Simulation summary

compound, symmetry, case, method, result
tetragonal CaPd2Ge2, I4/mmm, +3% biaxial strain in the (001) plane, LDA (VWN), DOS within ~0.2 eV of E_F 0.534 states/eV per atom
trigonal SbVAs2Cl2, P3m1, on the lattice of SbNbAs2Cl2, PBE+D3(BJ), net magnetization 0.12 μB per atom